Computed values

1. ilmenite CdSnO3 in R-3: G0W0 with spin-orbit coupling calculated bandgap 3.08 eV; vs experiment: band gap = 3.07 eV (ilmenite)
2. Sr2BeGa2Si in P-6m2: r2SCAN meta-GGA ρ 4.10 g cm⁻³, decomposition energy ΔE$_d$ (compound minus competing phases) 56 meV per atom, energy of cohesion 3.40 eV atom⁻¹, density of states at the Fermi level 0.33 per eV per atom
3. ErSCl in Pmmn, temperature: 300: Boltzmann equation in PET-OMat, on a structure that the potential relaxed and DFT didn't κ$_C$/(κ$_P$ + κ$_C$) at room temperature (phonon BTE, ML potential) 2 %, four-phonon scattering fraction for heat-carrying phonons at room temperature (BTE, MLIP) 15 %, κ-weighted median phonon MFP (MLIP, BTE, 300 K) 63.0 nm
4. MgCu2-type Pt$_2$Y: r2SCAN+rVV10, from the optical spectrum Drude plasma frequency 3.75 eV
5. CuK$_3$O in Pm$\bar{3}$m: r2SCAN meta-GGA net magnetic moment μ 0.00 μB per atom
6. NiHf$_6$Sb$_2$ in P$\bar{6}$2m: DFT-LDA formation energy -0.55 eV atom⁻¹
7. AgLiCl$_2$ in Pmn2$_1$: r2SCAN meta-GGA formation energy -1.33 eV atom⁻¹
8. TiGaLiO$_4$ in P4$_1$22: HSE06 hybrid DFT calculated lowest direct bandgap 4.36 eV